First-principles data

Crystal, Symmetry, System, Method, Result, experiment
cubic TaC, -, -, HSE, E_form -0.74 eV/atom, formation enthalpy = -35 kcal/mol (298 K)
LiSb3O4Cl2, No. 38, "+3% biaxial strain in (100), no Poisson relaxation", AM05, strain energy per atom 9.348 meV atom⁻¹; mean in-plane stress σ∥ (positive = tensile) 2.963 GPa, -
GaAuBi2, R3m, at 1.5 GPa, r2SCAN+D4, computed bandgap energy 0.00 eV, -
perovskite NiLaO3, No. 167, -, GGA-PBEsol, lattice parameter along the a axis 5.412 Å; lattice parameter c 12.94 Å; volumetric mass density 7.457 g/cm3; nearest-neighbor distance averaged over all atoms 2.021 Å, "a = 5.453, c = 13.101 Å (trigonal), density = 7.219 g/cm³ (rhombohedral)"